Simulation summary

With r2SCAN+rVV10//rev-vdW-DF2, we obtain for adsorbed Co(CH2CHCH2)(CO)3 on CoSi(100) (mixed Co/Si termination, H precoverage 15.4 nm⁻²) (1.56 nm² cell) (remark: the same calculation in rev-vdW-DF2 missed its lab check on clean surfaces; an adsorbed state may be short-lived; the energy of spin polarization is rev-vdW-DF2's; the slab's lower magnetic state isn't used) an adsorption energy difference from the bare surface (positive if weaker) of 1.36 eV.
With r²SCAN, we obtain for an O atom (bonded to 2 In and 1 Ga at 1.83 to 2.18 Å) in a-InGaZnO (In:Ga:Zn = 2:3:1) (defect-free, quenched sample 5) (remark: such values missed their lab check; a learned potential made the glass) an electric quadrupole coupling constant C_Q of the O-17 nucleus of 4.11 MHz and an EFG asymmetry parameter η of 0.79.
Calculations on the reaction HfH(cyclo[CCHCHCHCH])(NH)* → HfH(cyclo[CCHCHCHCH])* + NH* on Hf/N-terminated HfN(100) with harmonic transition-state theory on optB88-vdW//rev-vdW-DF2 (remark: the same calculation in rev-vdW-DF2 missed its lab check on barriers) yield a log10 of the forward rate constant in s⁻¹ at 200 °C of -11.2, a log10 of the forward rate constant in s⁻¹ at 300 °C of -7.1, a log10 of the forward rate constant in s⁻¹ at 400 °C of -4.2 and a log10 of the reverse rate constant in s⁻¹ at 300 °C, per site at unit coverages of 9.3.
Calculations on antipolar orthorhombic (Pbca) Hf0.5Zr0.5O2 with Sr on 3.12% of the cation sites and W on 3.12% of the cation sites (stress-free, one quasi-random Hf15Zr15SrWO64 cell) with r2SCAN+rVV10 (remark: not checked against measurements) yield a shortest pseudocubic lattice parameter of 5.024 angstrom, an intermediate-length cell edge in the pseudocubic setting of 5.080 angstrom and a largest pseudocubic lattice parameter of 5.245 angstrom.
With PBE0-D3(BJ)//ωB97X-D3(BJ), we obtain for the gas-phase protolysis Ti(N(CH3)2)3Cp + CH3OH → Ti(N(CH3)2)2(CH3O)Cp + HN(CH3)2 (remark: the same calculation in ωB97M-V missed its lab check on transition metals' reaction enthalpies) a reaction enthalpy ΔHr (298 K) of -66.2 kJ/mol.
With optB86b-vdW on r2SCAN geometries, we obtain for Ni diffusion by exchange with a vacancy in hexagonal molybdenum phosphide (MoP) [P-6m2] (on P's site, paired with a vacancy of P) (remark: not checked against measurements; an upper bound; activation energies built on it missed their lab check) a barrier to migration parallel to the (001) plane of 1.82 eV, an Em (3D), upper bound of 3.48 eV and an E_saddle,max (solute hops) − E_min (solute–vacancy pair) of 0.89 eV.
Calculations on Al on Hf's site next to Al on Hf's site in HfZrO4 [Pc] (polar orthorhombic phase, Hf and Zr in alternate (001) planes, charge -1, spin 1/2, about C1 symmetry, nucleus: Zr with 7 O at 2.05 to 2.35 Å, 3.52 Å from the atom with the most spin) with PBEsol on HSE06 geometries (remark: this charge is never the stable one; the isotropic part lacks core polarization) yield a Zr-91 spin-dipolar hyperfine constant A_dip (A∥ = A_iso + 2A_dip) of -0.45 MHz.
With r2SCAN+rVV10, we obtain for the etch step *RuCl2 + *Cl → RuCl3(g) (the Ru is an adatom, and takes Cl from the terrace) on Ru(10-10) + 1.1 Cl nm⁻² (terrace) (0.92 nm² cell) (remark: not checked against measurements; its electronic state is in doubt; r2SCAN+rVV10's magnetism here may be an artefact; the open-shell product is less sure) an overall activation energy with desorption included, taken as the largest climb from any state to a later one of 7.30 eV.